Calculated properties

According to DFT-LDA, wurtzite-type Al0.75Sc0.25N doped with zinc on 8.33% of the cation sites and oxygen on 8.33% of the anion sites (stress-free, one quasi-random Al32Sc12Zn4N44O4 cell, single domain) (remark: the same calculation in r2SCAN+rVV10 missed its lab check) has a piezoelectric strain coefficient d33 of 21.5 pm/V, a piezoelectric strain coefficient d31 of -7.9 pm/V, a piezoelectric strain coefficient d15 of -3.2 pm/V and a d33,f piezo coefficient of a clamped thin film (c-axis direction) of 11.90 pm/V.
At the r²SCAN level, (Sr, Ge)-codoped w-AlN with Sr on 12.5% and Ge on 12.5% of cation sites (stress-free, one quasi-random Al36Sr6Ge6N48 cell, single domain) (remark: the same calculation in r2SCAN+rVV10 missed its lab check) shows a piezoelectric strain coefficient d33 of 4.9 pm/V, a piezoelectric strain coefficient d31 of -2.1 pm/V, a piezoelectric strain coefficient d15 of -4.0 pm/V and a d33,f piezo coefficient of a clamped thin film (c-axis direction) of 3.58 pm/V.
At the r2SCAN+rVV10 level, (Ca, Ta)-codoped w-AlN with Ca on 4.17% and Ta on 2.08% of cation sites (stress-free, one quasi-random Al45Ca2TaN48 cell, single domain) (remark: this method missed its lab check) shows a piezoelectric strain coefficient d33 of 6.5 pm/V, a piezoelectric strain coefficient d31 of -2.6 pm/V, a piezoelectric strain coefficient d15 of -2.9 pm/V and a d33,f piezo coefficient of a clamped thin film (c-axis direction) of 4.73 pm/V.
According to r2SCAN+rVV10, polar o-HfO2 with 12.5% of the cations replaced by Y and 3.12% of the O sites left vacant as compensation (stress-free, one quasi-random Hf28Y4O62 cell, single domain, axis 1 the long one and 3 along the polarization as counted from fluorite) (remark: not checked against measurements) has a piezoelectric strain coefficient d33 of -1.1 pm/V, a piezoelectric strain coefficient d31 of 2.4 pm/V, a piezoelectric strain coefficient d32 of -3.3 pm/V, a piezoelectric strain coefficient d15 of 4.5 pm/V, a piezoelectric strain coefficient d24 of 8.3 pm/V and a d33,f piezo coefficient of a clamped thin film (c-axis direction) of -1.59 pm/V.
According to r2SCAN+rVV10, gallium-doped wurtzite Al0.67Sc0.33N (16.7% of cation sites) (stress-free, one quasi-random Al24Sc16Ga8N48 cell, single domain) (remark: this method missed its lab check) has a piezoelectric strain coefficient d33 of 19.5 pm/V, a piezoelectric strain coefficient d31 of -7.2 pm/V, a piezoelectric strain coefficient d15 of -2.6 pm/V and a d33,f piezo coefficient of a clamped thin film (c-axis direction) of 10.79 pm/V.
According to r2SCAN+rVV10, Pca2₁ ZrO2 with Lu on 6.25% and Nb on 6.25% of the cation sites (stress-free, one quasi-random Zr28Lu2Nb2O64 cell, single domain, axis 1 the long one and 3 along the polarization as counted from fluorite) (remark: not checked against measurements) has a piezoelectric strain coefficient d33 of -2.6 pm/V, a piezoelectric strain coefficient d31 of -3.1 pm/V, a piezoelectric strain coefficient d32 of -3.1 pm/V, a piezoelectric strain coefficient d15 of -3.1 pm/V, a piezoelectric strain coefficient d24 of 9.1 pm/V and a d33,f piezo coefficient of a clamped thin film (c-axis direction) of -4.55 pm/V.
At the GGA-PBEsol level, polar orthorhombic (Pca21) Hf0.5Zr0.5O2 with B on 6.25% of the cation sites and compensating vacancies on 1.56% of the O sites (stress-free, one quasi-random Hf15Zr15B2O63 cell, single domain, axis 1 the long one and 3 along the polarization as counted from fluorite) (remark: not checked against measurements; uncertain, as one strain is very soft) shows a piezoelectric strain coefficient d33 of -2.3 pm/V, a piezoelectric strain coefficient d31 of -1.2 pm/V, a piezoelectric strain coefficient d32 of -2.0 pm/V, a piezoelectric strain coefficient d15 of -0.8 pm/V and a piezoelectric strain coefficient d24 of 9.2 pm/V.
According to GGA-PBEsol, wurtzite-phase Zn0.67Mg0.33O with an uncompensated oxygen vacancy concentration of 6.25% of O sites (stress-free, one quasi-random Zn32Mg16O45 cell, single domain) (remark: the same calculation in r2SCAN+rVV10 missed its lab check) has a piezoelectric strain coefficient d33 of 14.4 pm/V, a piezoelectric strain coefficient d31 of -6.3 pm/V, a piezoelectric strain coefficient d15 of -8.5 pm/V and a d33,f piezo coefficient of a clamped thin film (c-axis direction) of 7.74 pm/V.
According to r2SCAN+rVV10, wurtzite ZnO with Cd on 4.17% of the cation sites (stress-free, one quasi-random Zn46Cd2O48 cell, single domain) (remark: this method missed its lab check) has a piezoelectric strain coefficient d33 of 13.5 pm/V, a piezoelectric strain coefficient d31 of -6.7 pm/V, a piezoelectric strain coefficient d15 of -15.2 pm/V and a d33,f piezo coefficient of a clamped thin film (c-axis direction) of 6.21 pm/V.
At the HSE level, Pca2₁ HfO2 with Gd on 12.5% and Nb on 12.5% of the cation sites (stress-free, one quasi-random Hf24Gd4Nb4O64 cell, single domain, axis 1 the long one and 3 along the polarization as counted from fluorite) (remark: not checked against measurements) shows a piezoelectric strain coefficient d33 of -3.2 pm/V, a piezoelectric strain coefficient d31 of -12.7 pm/V, a piezoelectric strain coefficient d32 of -1.9 pm/V, a piezoelectric strain coefficient d15 of -8.0 pm/V, a piezoelectric strain coefficient d24 of 7.8 pm/V and a d33,f piezo coefficient of a clamped thin film (c-axis direction) of -5.70 pm/V.
According to r²SCAN, polar orthorhombic (Pca21) HfO2 with Ce on 6.25% of the cation sites (stress-free, one quasi-random Hf30Ce2O64 cell, single domain, axis 1 the long one and 3 along the polarization as counted from fluorite) (remark: not checked against measurements) has a piezoelectric strain coefficient d33 of -1.8 pm/V, a piezoelectric strain coefficient d31 of -3.7 pm/V, a piezoelectric strain coefficient d32 of -1.7 pm/V, a piezoelectric strain coefficient d15 of -3.0 pm/V, a piezoelectric strain coefficient d24 of 6.7 pm/V and a d33,f piezo coefficient of a clamped thin film (c-axis direction) of -3.41 pm/V.
At the DFT-LDA level, wurtzite Zn0.67Mg0.33O with Sn on 4.17% of the cation sites and compensating vacancies on 4.17% of the cation sites (stress-free, one quasi-random Zn28Mg16Sn2O48 cell, single domain) (remark: the same calculation in r2SCAN+rVV10 missed its lab check; functionals disagree widely) shows a piezoelectric strain coefficient d33 of 36.9 pm/V and a d33,f piezo coefficient of a clamped thin film (c-axis direction) of 15.81 pm/V.
At the r²SCAN level, yttrium-doped wurtzite Ga0.75Sc0.25N (2.08% of cation sites) (stress-free, one quasi-random Ga35Sc12YN48 cell, single domain) (remark: the same calculation in r2SCAN+rVV10 missed its lab check) shows a piezoelectric strain coefficient d33 of 9.1 pm/V, a piezoelectric strain coefficient d31 of -3.7 pm/V, a piezoelectric strain coefficient d15 of -3.4 pm/V and a d33,f piezo coefficient of a clamped thin film (c-axis direction) of 5.82 pm/V.
According to r2SCAN+rVV10, w-BeO (stress-free, single domain) (remark: not checked against measurements) has a piezoelectric strain coefficient d33 of 0.7 pm/V, a piezoelectric strain coefficient d31 of -0.4 pm/V, a piezoelectric strain coefficient d15 of -0.4 pm/V and a d33,f piezo coefficient of a clamped thin film (c-axis direction) of 0.56 pm/V.
At the GGA-PBEsol level, HfO2:Ce in the polar orthorhombic phase at 6.25% cation substitution, the dopants filling adjacent (010) cation planes in turn (stress-free, Hf30Ce2O64 cell, single domain, axis 1 the long one and 3 along the polarization as counted from fluorite) (remark: not checked against measurements) shows a piezoelectric strain coefficient d33 of -2.6 pm/V, a piezoelectric strain coefficient d31 of -2.4 pm/V, a piezoelectric strain coefficient d32 of -1.9 pm/V, a piezoelectric strain coefficient d15 of -2.2 pm/V, a piezoelectric strain coefficient d24 of 7.7 pm/V and a d33,f piezo coefficient of a clamped thin film (c-axis direction) of -4.00 pm/V.
At the HSE level, Pca2₁ ZrO2 with Sc on 12.5% and Ta on 12.5% of the cation sites (stress-free, one quasi-random Zr24Sc4Ta4O64 cell, single domain, axis 1 the long one and 3 along the polarization as counted from fluorite) (remark: not checked against measurements) shows a piezoelectric strain coefficient d33 of -1.8 pm/V, a piezoelectric strain coefficient d31 of -6.9 pm/V, a piezoelectric strain coefficient d32 of -2.2 pm/V, a piezoelectric strain coefficient d15 of -5.7 pm/V, a piezoelectric strain coefficient d24 of 6.7 pm/V and a d33,f piezo coefficient of a clamped thin film (c-axis direction) of -3.92 pm/V.
At the r²SCAN level, (Mg, Sn)-codoped w-GaN with Mg on 4.17% and Sn on 4.17% of cation sites (stress-free, one quasi-random Ga44Mg2Sn2N48 cell, single domain) (remark: the same calculation in r2SCAN+rVV10 missed its lab check) shows a piezoelectric strain coefficient d33 of 2.9 pm/V, a piezoelectric strain coefficient d31 of -1.5 pm/V, a piezoelectric strain coefficient d15 of -3.2 pm/V and a d33,f piezo coefficient of a clamped thin film (c-axis direction) of 2.12 pm/V.
According to HSE, Al-doped polar orthorhombic (Pca2_1) Hf0.5Zr0.5O2 with Al on 6.25% of cation sites, compensating vacancies on 1.56% and uncompensated vacancies on 3.12% of the O sites (stress-free, one quasi-random Hf15Zr15Al2O61 cell, single domain, axis 1 the long one and 3 along the polarization as counted from fluorite) (remark: not checked against measurements; uncertain, as one strain is very soft) has a piezoelectric strain coefficient d33 of -2.4 pm/V, a piezoelectric strain coefficient d31 of -5.9 pm/V, a piezoelectric strain coefficient d32 of -0.6 pm/V, a piezoelectric strain coefficient d15 of -6.8 pm/V and a piezoelectric strain coefficient d24 of 10.6 pm/V.
At the HSE level, wurtzite-structure ZnO with 4.17% cation-site occupancy by indium and 2.08% charge-compensating metal-site vacancies (stress-free, one quasi-random Zn45In2O48 cell, single domain) (remark: the same calculation in r2SCAN+rVV10 missed its lab check) shows a piezoelectric strain coefficient d33 of 15.4 pm/V, a piezoelectric strain coefficient d31 of -6.3 pm/V, a piezoelectric strain coefficient d15 of -10.3 pm/V and a d33,f piezo coefficient of a clamped thin film (c-axis direction) of 8.73 pm/V.
According to DFT-LDA, wurtzite GaN with Sc on 41.7% of the cation sites, with the dopants filling adjacent basal planes in turn (stress-free, Ga28Sc20N48 cell, single domain) (remark: the same calculation in r2SCAN+rVV10 missed its lab check) has a piezoelectric strain coefficient d33 of 7.4 pm/V, a piezoelectric strain coefficient d31 of -3.2 pm/V, a piezoelectric strain coefficient d15 of -6.0 pm/V and a d33,f piezo coefficient of a clamped thin film (c-axis direction) of 4.33 pm/V.
According to HSE, (Li, P)-codoped w-AlN with Li on 16.7% and P on 16.7% of cation sites (stress-free, one quasi-random Al32Li8P8N48 cell, single domain) (remark: the same calculation in r2SCAN+rVV10 missed its lab check) has a piezoelectric strain coefficient d33 of 8.1 pm/V, a piezoelectric strain coefficient d31 of -2.4 pm/V, a piezoelectric strain coefficient d15 of -1.9 pm/V and a d33,f piezo coefficient of a clamped thin film (c-axis direction) of 6.42 pm/V.
According to HSE, gadolinium-doped wurtzite AlN (8.33% of cation sites) (stress-free, one quasi-random Al44Gd4N48 cell, single domain) (remark: the same calculation in r2SCAN+rVV10 missed its lab check) has a piezoelectric strain coefficient d33 of 7.0 pm/V, a piezoelectric strain coefficient d31 of -2.9 pm/V, a piezoelectric strain coefficient d15 of -3.2 pm/V and a d33,f piezo coefficient of a clamped thin film (c-axis direction) of 4.95 pm/V.
At the r2SCAN+rVV10 level, (Li, Si)-codoped w-AlN with Li on 4.17% and Si on 8.33% of cation sites (stress-free, one quasi-random Al42Si4Li2N48 cell, single domain) (remark: this method missed its lab check) shows a piezoelectric strain coefficient d33 of 5.1 pm/V, a piezoelectric strain coefficient d31 of -2.1 pm/V, a piezoelectric strain coefficient d15 of -2.5 pm/V and a d33,f piezo coefficient of a clamped thin film (c-axis direction) of 3.96 pm/V.
At the GGA-PBEsol level, wurtzite AlN with Sr on 8.33% of the cation sites and Hf on 8.33% of the cation sites (stress-free, one quasi-random Al40Sr4Hf4N48 cell, single domain) (remark: the same calculation in r2SCAN+rVV10 missed its lab check) shows a piezoelectric strain coefficient d33 of 8.9 pm/V, a piezoelectric strain coefficient d31 of -3.7 pm/V, a piezoelectric strain coefficient d15 of -4.5 pm/V and a d33,f piezo coefficient of a clamped thin film (c-axis direction) of 5.83 pm/V.